The band of the antisymmetric Si-Cl stretch of Cl bonded to Si (one mode per cell) at the reacting site before the step O-SiHCl2* + H2O → O-SiHCl(OH)* + HCl (earlier: SiHCl3 binds at O-H and loses Cl as HCl) on a-SiO2 (4.1 OH/nm²) (1.5 nm² cell) was studied in PBEsol (remark: not checked against measurements; one small patch, and a learned potential made the glass; less sure, as it couples to atoms that were held; rough, from few k-points), where its infrared band strength per cell, summed over the two in-plane axes equals 69 km/mol.
Within r²SCAN+rVV10, the band of the scissor of GeH2 bonded to two Si (2 modes per cell) at the reacting site before the step H* + H* → H2(g) (with one atom from each of two neighbouring top atoms that aren't dimerised (GeH-H and GeH-H); each site atom also has an outer H) on Si(001)-2x1 with a chemisorbed H layer (2.4 nm² cell) (remark: not checked against measurements; this method's intensities are noisy on Si and Ge, and weak ones by twofold or more) is found to have an IR intensity per cell from the dynamic dipole normal to the surface of 22 km/mol.